| formula | space group | functional | remark | formation energy from the elements [eV atom⁻¹] |
|---|---|---|---|---|
| AgAu3Ge | C2/c | DFT (LDA) | doubtful: it includes the strain energy of another functional's geometry | 0.01 |
| Pb3SrTa2O9 | P-3m1 | TPSS | doubtful: it includes the strain energy of another functional's geometry | -2.21 |
| TaPd2 | Immm | optB88-vdW | - | -0.46 |
| Au2NiSn | P4/mmm | DFT-r2SCAN | - | 0.11 |
| Zr4CN3 | Cmmm | DFT-HSE06 | doubtful: it includes the strain energy of another functional's geometry | -1.72 |
| Ga7N3P3As | Imm2 | SOGGA | doubtful: it includes the strain energy of another functional's geometry | -0.25 |
| Hf5NbCo4 | P4/mmm | DFT-r2SCAN | - | -0.31 |
| BaSr2CaZr2Ti2O12 | R3m | MACE-MPA-0 (machine-learned potential) | - | -3.29 |
| Sr2OPo | P4/nmm | BEEF-vdW | - | -2.20 |
| PbHg4S5 | I4/mmm | DFT-r2SCAN | - | -0.16 |
| Ba2MnIn2O6 | R-3m | r²SCAN+rVV10 | - | -2.04 |
| ordered Sn0.25Ge0.75S0.25Se0.75 | I4mm | DFT-r2SCAN | - | -0.19 |
| CdHgZn2S4 | Aem2 | PET-OMAD-S (machine-learned potential) | - | -0.61 |
| Sc3Zn2In | P4/mmm | DFT (LDA) | doubtful: it includes the strain energy of another functional's geometry | -0.45 |
| Ba3GaAlSn2 | Imm2 | vdW-DF-cx | doubtful: it includes the strain energy of another functional's geometry | -0.62 |
| ordered Ta0.5Nb0.5Co2 | F-43m | MACE-MPA-0 (machine-learned potential) | - | -0.19 |
| Ir2PtNi | I-4m2 | DFT-r2SCAN | - | 0.01 |
| VCrIr6 | P4/mmm | DFT (LDA) | - | -0.33 |
| Ni2CdZn2Se5 | I-4m2 | LAK | doubtful: it includes the strain energy of another functional's geometry | -0.54 |
| PtNi7 | P-6m2 | DFT-r2SCAN | - | 0.01 |
| Ba3CrN3 | Cmcm | DFT-HSE06 | doubtful: it includes the strain energy of another functional's geometry | -0.57 |
| Cd3SSeTe | Imm2 | DFT-PBEsol | - | -0.50 |
| YFeC2 | P4/nmm | DFT-PBEsol | - | -0.28 |
| Sc8Ru2LiZn | I4/mmm | PET-OMat-S (machine-learned potential) | - | -0.23 |